First-principles data

At the r²SCAN level, La2CdIrO6 [P21/c] shows a net magnetization of 0.00 μ_B/atom. At the r²SCAN level, La₆AgIn₂ [P6̄2m, no. 189] shows a net magnetization of 0.09 μ_B/atom. According to r²SCAN, Sc2N [P63mc] has a net magnetization of 0.00 μ_B/atom. At the r²SCAN+U level, Ra₃NpO₆ [C2/m, no. 12] shows a net magnetization of 0.00 μ_B/atom.